First-principles data

We ran DFT-LDA on Pb at the Bi position (PbBi) in Cs2LiBiCl6 (cesium lithium bismuth chloride) in Fm-3m (1 in 4) (remark: doubtful: it includes the strain energy of another functional's geometry) and found that its energy of substitution is 0.86 eV.